We ran r²SCAN+rVV10 on Sc-doped m-ZrO$_{2}$ (P21/c), 6.25 cat% Sc, with 1.56% compensating O vacancies (lattice-matched to the polar phase's (111) plane under -1% biaxial strain, own minimum-energy orientation, cation disorder from a single Zr$_{30}$Sc$_{2}$O$_{63}$ SQS) (remark: not checked against measurements; the monoclinic phase is strongly distorted) and found that its mean static permittivity (at fixed strain) is 25.4, its static permittivity normal to the film (at fixed strain, with its long axis at about 55° to the film's normal, its twofold axis at about 55° to the film's normal and the normal within its acute angle) is 23.0, its mean optical permittivity is 4.84, its lowest principal static permittivity (at fixed strain) is 17.5, its middle principal static permittivity (at fixed strain) is 24.0 and its highest principal static permittivity (at fixed strain) is 34.9.
When antipolar Pbca ZrO$_{2}$ co-doped with 6.25% Al on the cation sublattice and 3.12% F on the anion sublattice (fully relaxed, single Zr$_{30}$Al$_{2}$O$_{62}$F$_{2}$ SQS) is calculated with r²SCAN+rVV10, the effective coordination number of Al is 5.8, the mean bond length of Al is 1.956 Å, the effective coordination number of Zr is 6.8, the mean bond length of Zr is 2.145 Å, the effective coordination number of O is 3.4 and the mean bond length of O is 2.131 Å.